Formula & Space group & Method & Remark & Result \\
\hline
Ge2 H1 N3 & Cmc2₁, orthorhombic & HSE06 & - & volume 12 Å³ per atom \\
Co3Sn5Si & C2/m & r2SCAN & - & formation energy 0.1 eV per atom \\
B1 Li1 O4 Si1(101) slab & I4̄, tetragonal & r2SCAN+rVV10 & may be polar & surface energy 1.4 J/m² \\
Ag2 S1 Se2 Sn1 & Cmc2₁, orthorhombic & r2SCAN & - & volume 27 Å³ per atom \\
Y4Zr3O12 & P-1 & r2SCAN & - & formation energy -3.8 eV per atom \\
Mg2HgCdSe4 & I-42m & HSE06 & - & volume 28 Å³ per atom \\
La1 Sb1(001) slab & P4/mmm, tetragonal & r2SCAN+rVV10 & - & work function 4.0 eV \\
Cd2 Ge1 P4 Si1 & I4̄, tetragonal & r2SCAN+rVV10 & - & shear modulus 40 GPa; Young's modulus 103 GPa \\